rev-vdW-DF2 predicts that Mn_W in free-standing monolayer 2H-WSe2 (remark: its spin or shape changed in this method; a lower bound, as the guest's own compounds aren't counted; not checked against measurements) has a W-rich formation energy for charge state q = 0, with manganese supplied from α-Mn of 1.32 eV and a Se-rich formation energy for charge state q = 0, with manganese supplied from α-Mn of -0.16 eV.

binary-encounter-Bethe (BEB) theory on Hartree-Fock orbitals with an ωB97M-V threshold gives gaseous BiBr (name: bismuth monobromide) (remark: not checked against measurements) a peak electron-impact total ionization cross section (TICS) of 9.58 Å² and an electron impact energy at maximum σ_ion of 52 eV.

r²SCAN+rVV10 with HSE06 band edges + a polaron self-interaction correction predicts that the Ru_In defect in AlIn3As4 [P-43m] (alloy with an ordered atomic arrangement) has a zero-phonon energy for hole capture at a centre of charge 0 of 0.71 eV, a lattice reorganization energy λ (h⁺ capture, initial q = 0) of 0.15 eV, a ⟨ħω⟩ (h⁺ capture, initial q = 0) of 20 meV, a HR factor S, lower limit (h⁺ capture, charge state 0) of 7.5, a classical barrier for nonradiative hole capture in charge state 0 of 0.51 eV and an emission linewidth at 300 K for hole capture by the 0 charge state of 0.21 eV.

transition-state theory on optB88-vdW//r²SCAN+rVV10 gives tricarbonyl(cycloheptatriene)molybdenum adsorbed on a full inhibitor layer of aniline (bound by aniline + OH* → C6H6N* + H2O; 4.5 per nm²) on a-Al2O3 (7.2 OH/nm²) (surface cell area 1.11 nm², p = 10 Pa) (remark: not checked against measurements; one patch of a glass that a learned potential made; the slab has a lower form; with estimated vibrations) a log10 θ_mol,eq (fractional, non-reactive) at 250 °C of -7.8.

transition-state theory on ωB97M(2)//PBE0-D3(BJ) gives the gas-phase reaction Ta(NtBu)(NEt2)3 → Ta(NtBu)(NHEt)(NEt2)2 + C2H4 (remark: not checked against measurements) a log10 k∞ (s⁻¹) at 200 °C of -17.7, a log10 k∞ (s⁻¹) at 300 °C of -12.3 and a log10 k∞ (s⁻¹) at 400 °C of -8.4.

ωB97X-D3(BJ) gives gaseous HOI⁻ (doublet, anion of: hypoiodous acid) a harmonic normal-mode frequency no. 1 of 3 counted from the lowest of 214 1/cm, a harmonic normal-mode frequency no. 2 of 3 counted from the lowest of 644 1/cm and a harmonic normal-mode frequency no. 3 of 3 counted from the lowest of 3825 1/cm.

HSE06 gives a Si atom (bonded to 4 O at 1.60 to 1.64 Å; 3.0 Å into the amorphous SiO2 from the Si0.5Ge0.5/SiO2 interface at the channel's upper face) in a stack of HfO2/SiO2 on Si0.5Ge0.5(001) strained to Si (remark: one small model of the interface; the alloy is an ordered stand-in) an IAO-derived net atomic charge q(Si) in the ground state of 1.82 e.

ωB97M-V without VV10//ωB97X-D3(BJ) gives gaseous AsO2H (name: hydridodioxoarsenic) a dipole moment of 3.20 D.

RPBE//rev-vdW-DF2 gives CH2CHCH2 adspecies on the Al termination of CuAl2(001) (theta phase) (remark: the same calculation in rev-vdW-DF2 missed its lab check) a reaction energy of formation from gaseous CH4 and gaseous H2 of 2.97 eV.

r²SCAN+rVV10 gives zinc blende GaN doped with 20.8% B on the cation sites (stress-free, Ga38B10N48 SQS supercell, one configuration) a V/N_cation of 20.07 Å3.

PBE0-D3(BJ)//ωB97X-D3(BJ) gives the gas-phase dissociative ionization e⁻ + InMe(SMe) → In(SMe)⁺ + CH3 + 2 e⁻ (remark: not checked against measurements) a thermochemical reaction threshold ΔE(0 K) of 8.69 eV.

r²SCAN-D4//ωB97X-D3(BJ) predicts that the gas-phase dissociative ionization e⁻ + Rh(acac)(cod) → Rh(acac) + cod⁺ + 2 e⁻ (acac: acetylacetonato, cod: 1,5-cyclooctadiene) (remark: not checked against measurements; a ground state's spin is unsure) has a thermochemical reaction threshold ΔE(0 K) of 12.42 eV.

r2SCAN gives the F_O defect in a-In-Ga-Zn-O with a cation ratio of In:Ga:Zn = 2:1:2 (remark: a learned potential made the glass; not checked against measurements; the sites that gave a value needn't be typical) a site-to-site standard deviation of the oxygen vacancy filling energy (from ½F2, charge 0 → +1, EF at the conduction band minimum) of 0.37 eV.

CCSD(T)//ωB97X-D3(BJ) predicts that gas-phase ion-pair production with cation rearrangement (e⁻ + RuH4 → RuH3⁺ + H⁻ + e⁻) (remark: not checked against measurements) has a thermochemical reaction threshold ΔE(0 K) of 10.06 eV.

B2GP-PLYP-D3(BJ)//ωB97X-D3(BJ) predicts that the gas-phase dissociative electron attachment e⁻ + SiMe2(NH2)2 → SiMe(NH2)2⁻ + CH3 (remark: not checked against measurements) has a thermochemical reaction threshold ΔE(0 K) of 3.20 eV.

r²SCAN with semicore states gives an O atom (bonded to 1 In and 2 Ga at 1.85 to 2.24 Å) in amorphous indium gallium zinc oxide with an atomic ratio of In:Ga:Zn = 2:1:1 (non-defective cell, melt-quench realization 6) (remark: such values missed their lab check; a learned potential made the glass) a ¹⁷O quadrupolar coupling constant C_Q of 5.46 MHz.

ωB97X-D3(BJ) gives gaseous Hnacnac⁺ (doublet, cation of: N,N'-dimethyl-2,4-pentanediimine (enamine)) a Hirshfeld spin population of the CH fragment of 0.47 and a Hirshfeld-integrated spin density on the N atom without attached H of 0.30.

rev-vdW-DF2 gives NH2 adsorbed on bare W(110) (coverage 0.88 per nm², intact) (remark: the same calculation in r2SCAN+rVV10 missed its lab check; at best metastable, as a reacted form is lower in r2SCAN+rVV10) an adsorption energy (negative if bound) of -3.95 eV.

scalar-relativistic ωB97M-V gives a single gas-phase pair of neutral V and Se atoms (ΔE = E_pair − ΣE_atom, lowest electronic state identified) (remark: not checked against measurements) an interaction energy at a separation of 0.6 Å of 728.1 eV, an interaction energy at a separation of 0.7 Å of 442.8 eV, an interaction energy at a separation of 0.8 Å of 279.1 eV, an interaction energy at a separation of 0.9 Å of 176.4 eV, an interaction energy at a separation of 1 Å of 111.7 eV and an interaction energy at a separation of 1.1 Å of 70.60 eV.

r2SCAN predicts that missing O atom near the interface of amorphous Al2O3 with amorphous InGa3Zn2O8 (a-InGa3Zn2O8 side, 0.8 Å from interface 2, local coordination 1 Al + 2 Ga, Fermi level at the valence band maximum of a-InGa3Zn2O8, O2 molecule reference) (remark: one site in one model; a lower structure may be missing; not checked against measurements) has a defect formation energy in charge state +2 of -0.43 eV.

HSE06 predicts that the O_i-O_i associate in 4H-SiC (4H polytype, charge -1, spin 1/2, about C1 symmetry, nucleus: Si with 2 O at 1.63 to 1.75 Å and 3 C at 1.87 to 1.95 Å, 1.95 Å from the atom with the most spin) (remark: this charge is never the stable one; the isotropic part lacks core polarization) has a ²⁹Si principal hyperfine coupling constant (smallest in magnitude) of 7.91 MHz, a ²⁹Si principal hyperfine coupling constant (intermediate in magnitude) of 20.9 MHz and a largest-magnitude principal component of A(²⁹Si) of 21.5 MHz.

rev-vdW-DF2 predicts that Mo(110) with adsorbed cyclo-BBB has a minimum adsorbate–surface B–Mo distance of 2.15 angstrom and a length of the longest B-B bond within the adsorbed species of 1.71 angstrom.

r2SCAN predicts that the (20-21)[1-210] symmetric tilt grain boundary in AlB2-type TiB2 has a radius of the largest empty sphere, measured to the nearest atom center of 1.74 angstrom.

rev-vdW-DF2 gives AlHMe2 adsorbed on bare C54-TiSi2(001) (coverage 0.64 per nm², reacted: split into AlC2H6 (on Si and Ti) and H (on Si and Ti), 1 Al-H bond opened) (remark: not checked against measurements; the thin slab distorts; counts from the monomer, though the vapour can be largely dimers; the surface is metastable, as it has a lower form; other products may be lower) a reactive adsorption energy E_ads vs. gas-phase adsorbate (more negative = stronger binding) of -2.16 eV.